formula & symmetry & system & theory & calculated band gap [eV] \\
\hline
MnPdNi2 & Pmmm & on the lattice of MnFeNi2 & r2SCAN & 0.00 \\